B2 Nb1 in P6/mmm, vacancy-mediated migration of iridium, substitutional on the Nb site, paired with V_Nb by r²SCAN (remark: not checked against measurements; the ideal crystal is unstable in this method; an upper bound; activation energies built on it missed their lab check) => migration barrier (within the (001) plane) 4.50 eV, upper bound on the migration barrier (in all three dimensions) 7.60 eV, top of the highest hop in which the guest moves (above the lowest guest-vacancy pair) 1.49 eV
diffusion of the interstitial H in bulk Al3Sc by r2SCAN+rVV10 (remark: the same calculation in r2SCAN missed its lab check) => migration barrier 0.16 eV
Al1 Rh1 in Pm-3m, vacancy-mediated migration of nickel, substitutional on the Rh site, paired with V_Rh by RPBE on r2SCAN geometries (remark: not checked against measurements; an upper bound; activation energies built on it missed their lab check) => migration barrier (in all three dimensions) 3.16 eV, top of the highest hop in which the guest moves (above the lowest guest-vacancy pair) 2.62 eV
Al1 C1 Ta2 in P6_3/mmc, vacancy-mediated migration of zinc, substitutional on the Al site, paired with V_Al by RPBE on r2SCAN geometries (remark: not checked against measurements; activation energies built on it missed their lab check) => migration barrier (within the (001) plane) 0.64 eV, top of the highest hop in which the guest moves (above the lowest guest-vacancy pair) 0.54 eV
Al1 Ru1 in Pm-3m, vacancy-mediated migration of potassium, substitutional on the Al site, paired with V_Al by PBEsol on r2SCAN geometries (remark: not checked against measurements; a structure wasn't relaxed in its final electronic state; a lower path may be missing; activation energies built on it missed their lab check) => migration barrier (in all three dimensions) 3.42 eV, top of the highest hop in which the guest moves (above the lowest guest-vacancy pair) 3.42 eV
Ni2Si in Pnma, Be migration by the interstitial mechanism, axes b < a < c by r²SCAN (remark: not checked against measurements) => migration barrier (along [010]) 0.61 eV, migration barrier (within the (100) plane) 0.94 eV, migration barrier (in all three dimensions) 0.97 eV, solution energy at the highest saddle (against bulk Be) 2.79 eV
N2 Ta1 Ti1 in I4_1/amd, vacancy-mediated migration of beryllium, ordered-alloy cell, substitutional defect at N as a complex with a N monovacancy by optB86b-vdW on r2SCAN geometries (remark: not checked against measurements; activation energies built on it missed their lab check) => migration barrier (along [010]) 2.54 eV, upper bound on the migration barrier (in all three dimensions) 2.97 eV, top of the highest hop in which the guest moves (above the lowest guest-vacancy pair) 1.94 eV
ZrC in Fm-3m, Re migration by the interstitial mechanism by optB86b-vdW on r2SCAN geometries (remark: not checked against measurements) => migration barrier (in all three dimensions) 0.31 eV, solution energy at the highest saddle (against bulk Re) 9.29 eV
TaB2 in P6/mmm, Na migration by the vacancy mechanism, on Ta's site, paired with a vacancy of Ta by PBEsol on r2SCAN geometries (remark: not checked against measurements; a structure wasn't relaxed in its final electronic state; activation energies built on it missed their lab check) => migration barrier (within the (001) plane) 6.90 eV, upper bound on the migration barrier (in all three dimensions) 9.10 eV, top of the highest hop in which the guest moves (above the lowest guest-vacancy pair) 3.41 eV
Al2 Pt1 in Fm-3m, vacancy-mediated migration of antimony, substitutional on the Al site, paired with V_Al by optB86b-vdW on r2SCAN geometries (remark: not checked against measurements; activation energies built on it missed their lab check) => migration barrier (in all three dimensions) 1.20 eV, top of the highest hop in which the guest moves (above the lowest guest-vacancy pair) 1.20 eV
TaN in P-62m, Ga migration by the vacancy mechanism, on Ta's site, paired with a vacancy of Ta by RPBE on r2SCAN geometries (remark: not checked against measurements; activation energies built on it missed their lab check) => migration barrier (within the (001) plane) 4.33 eV, upper bound on the migration barrier (in all three dimensions) 5.25 eV, top of the highest hop in which the guest moves (above the lowest guest-vacancy pair) 3.78 eV
zircon-type HfSiO4, interstitial cobalt diffusion, path: the lowest for long-range travel along one line, charge 0 by r²SCAN (remark: not checked against measurements) => migration barrier 0.53 eV